At the HISS level, Te on O's site in beta-Ga2O3 in C2/m (on the O site with 3 Ga neighbours at a mean 1.91 Å, net spin 0 μB at charge +6 and 1 μB at charge +5, in a metastable form at charge +6) (remark: it has rearranged away from the named sites; the same atoms are lower as another defect; one charge is never the lowest (negative U); an unsure charge correction; the host also self-traps holes; such barriers missed their lab check, and real ones can be far lower) shows a classical hole capture barrier at charge +5 from the configuration coordinate diagram of 0.00 eV and a non-radiative hole-capture barrier by Marcus theory, starting from charge state +5 of 0.01 eV.
According to DD-r2SCAN, molybdenum in an interstitial position in hexagonal gallium nitride (M_tot = 3 μ_B at q = +3, M_tot = 2 μ_B at q = +2) (remark: from an extrapolated curve; such barriers missed their lab check, and real ones can be far lower) has a classical activation energy for electron capture at charge +3, from the CC diagram of 0.57 eV.
According to DFT-r2SCAN, a lithium-on-hafnium substitution in baddeleyite-type hafnium oxide (spin magnetic moments of 0 and 1 μB in charge states -1 and -2, respectively, metastable in charge state -2) (remark: one charge is never the lowest (negative U); the carrier changes its orbital on the way; one vibration describes it poorly; from an extrapolated curve; such barriers missed their lab check, and real ones can be far lower) has a classical activation energy for electron capture at charge -1, from the CC diagram of 0.01 eV and a Marcus activation energy for electron capture by the defect in charge state -1 of 0.02 eV.
According to HISS, a palladium-on-silicon substitution in α-quartz silica in P3_221 (M_tot = 1 μ_B at q = +1, M_tot = 2 μ_B at q = 0) (remark: the spin is unsure; a lower state was found; from an extrapolated curve; such barriers missed their lab check, and real ones can be far lower) has a classical hole capture barrier at charge 0 from the configuration coordinate diagram of 0.02 eV.
According to DFT-r2SCAN, N on O's site in InGaZnO4 in P2/m (with its cations ordered, on the O site with 3 In + 1 Zn neighbours at a mean 2.12 Å, net spin 1 μB at charge +4 and 2 μB at charge +3, in a metastable form at charge +3) (remark: it has rearranged away from the named sites; one charge is never the lowest (negative U); an unsure charge correction; such barriers missed their lab check, and real ones can be far lower) has a classical hole capture barrier at charge +3 from the configuration coordinate diagram of 0.06 eV.
At the DFT-r2SCAN level, a nitrogen-on-silicon antisite in beta-silicon nitride in P6_3/m (spin magnetic moments of 1 and 0 μB in charge states 0 and -1, respectively, metastable in charge state 0) (remark: from an extrapolated curve; such barriers missed their lab check, and real ones can be far lower) shows a classical hole capture barrier at charge -1 from the configuration coordinate diagram of 0.11 eV.
According to DD-r2SCAN, a selenium-on-oxygen substitution in sapphire (alumina) (M_tot = 1 μ_B at q = +1, M_tot = 0 μ_B at q = 0) (remark: one charge is never the lowest (negative U); such barriers missed their lab check, and real ones can be far lower) has a classical hole capture barrier at charge 0 from the configuration coordinate diagram of 1.07 eV and a non-radiative hole-capture barrier by Marcus theory, starting from charge state 0 of 0.84 eV.
According to DFT-r2SCAN, a sulfur-on-carbon substitution in 4H-silicon carbide (h configuration on the C sublattice, M(q = +1) = 1 μ_B, M(q = 0) = 0 μ_B) (remark: such barriers missed their lab check, and real ones can be far lower) has a classical activation energy for electron capture at charge +1, from the CC diagram of 0.00 eV, a Marcus activation energy for electron capture by the defect in charge state +1 of 0.01 eV, a classical hole capture barrier at charge 0 from the configuration coordinate diagram of 1.50 eV and a non-radiative hole-capture barrier by Marcus theory, starting from charge state 0 of 2.40 eV.
At the HISS level, Pt on Si's site next to Sn on Si's site in diamond cubic Si in Fd-3m (net spin 1 μB at charge +1 and 0 μB at charge 0) (remark: the spin is unsure; from an extrapolated curve; such barriers missed their lab check, and real ones can be far lower) shows a classical hole capture barrier at charge 0 from the configuration coordinate diagram of 0.23 eV.
According to HISS, a gallium-on-hafnium substitution in HZO in Pc (M_tot = 0 μ_B at q = -1, M_tot = 1 μ_B at q = -2) (remark: one charge is never the lowest (negative U); from an extrapolated curve; such barriers missed their lab check, and real ones can be far lower) has a classical activation energy for electron capture at charge -1, from the CC diagram of 0.27 eV and a Marcus activation energy for electron capture by the defect in charge state -1 of 0.24 eV.
According to DD-r2SCAN, interstitial N in wurtzite ZnO in P63mc (net spin 1 μB at charge +2 and 2 μB at charge +1, in a metastable form at charge +2) (remark: one charge is never the lowest (negative U); from an extrapolated curve; such barriers missed their lab check, and real ones can be far lower) has a classical activation energy for electron capture at charge +2, from the CC diagram of 0.42 eV, a Marcus activation energy for electron capture by the defect in charge state +2 of 0.57 eV and a non-radiative hole-capture barrier by Marcus theory, starting from charge state +1 of 0.20 eV.